With GGA-PBE, we obtain for GaInSeS (Pm) (SL with (m, n) = (3, 3)) (remark: doubtful: it includes the strain energy of another functional's geometry) a formation energy of -0.47 eV/atom.

Calculations on CdMg3S4 (Cm) with PBE+D3(BJ) (remark: doubtful: it includes the strain energy of another functional's geometry) yield a formation energy of -1.32 eV/atom.